DFT results

(0001) face of wurtzite-structure ZnO after hydroxylation, carrying 5.6 OH bridges per nm², N atom (bonded to 3 H, and to Zn of the surface; donating 2 H bonds to O) of intact adsorbed NH3, areal coverage of 0.92 per square nanometer / r²SCAN+rVV10 (remark: the slab has an unscreened polarization field; a bond of the surface opens) / length of the shortest nitrogen–hydrogen bond: 1.01 angstrom / maximum bond distance r_max(N–H): 1.04 angstrom / N–Zn bond length to the surface: 2.03 angstrom / d_min(H···O) as H-bond donor: 1.84 angstrom / height h above the top non-H atom of the adsorbate-free slab: 0.8 angstrom